Computed values

[r²SCAN+U] rhombohedral NaFeTc2O6 (R3, no. 146): largest atomic magnetic moment = 3.89 μ_B, net magnetization = 0.53 T
[r2SCAN] trigonal V2Mn3Fe4Al3 (P-3m1, no. 164): largest atomic magnetic moment = 3.17 μ_B, net magnetization = 0.00 T, Fermi-level spin polarization magnitude = 0.0 %, E(lowest non-FM order) − E(FM) = -188 meV per magnetic atom
[r2SCAN] Cs2TlFeF6 (Fm-3m): largest atomic magnetic moment = 4.01 μ_B, net magnetization = 0.00 T, E(lowest non-FM order) − E(FM) = -5 meV per magnetic atom
[r²SCAN+U] tetragonal CsBa2Cr2F11 (I4/mmm, no. 139): largest atomic magnetic moment = 2.39 μ_B, net magnetization = 0.00 T, E(lowest non-FM order) − E(FM) = -10 meV per magnetic atom